| compound | space group | system | method | remark | result |
|---|---|---|---|---|---|
| Pt6Cd3Ag | Pm | - | DFT-PBEsol | - | V/N 16 Å3/atom |
| Li2AcBSe4 | I-42m | - | DFT (r2SCAN) | - | V/N 22 Å3/atom |
| MgHfZn6 | P4/mmm | - | PET-OMat-S (machine-learned potential) | - | bulk modulus B 75 GPa |
| SrMg2CuGa | I4mm | on the lattice of SrMg2AuGa | SOGGA11 | - | density of states within about 0.2 eV of the Fermi energy 0.684 states/eV per atom |
| Zr3Sc3Ru2Au4 | I4/mmm | - | WC | - | density of states within about 0.4 eV of the Fermi energy 0.793 states/eV per atom |
| Ga3AlPAs3 | R3m | -2.4% biaxial strain in the (11-20) plane | PET-OMAD-S (machine-learned potential) | - | lowest optical phonon frequency at Γ (imaginary shown as negative) 43.17 cm-1 |
| VSCl | C2/m | - | rVV10 | without LO-TO splitting | maximum zone-center phonon frequency (no LO-TO splitting) 447 cm-1 |
| half-Heusler VCoSn | - | - | PET-OMAD-S (machine-learned potential) | without LO-TO splitting | maximum zone-center phonon frequency (no LO-TO splitting) 271 cm-1 |
| Tl2In2Br5Cl | P1 | - | DFT (r2SCAN) | - | Voigt–Reuss–Hill shear modulus 3.66 GPa; E_VRH 10.14 GPa; max. Γ phonon freq. (computed cell) 206.5 cm-1; VRH Poisson's ratio 0.386; polycrystalline longitudinal elastic wave velocity v_l 1.986 km s⁻¹; polycrystalline transverse sound velocity 0.857 km s⁻¹ |
| Cd4Zn2Se2Te3S | P1 | -1% biaxial strain in the (100) plane | DFT-PBEsol | - | computed E_g 0.7 eV |
| PbHgSe2 | P3m1 | - | SOGGA11 | - | V/N 38 Å3/atom |
| Mg4RhNi | I422 | - | hybrid DFT (HSE06) | - | bulk modulus B 65 GPa |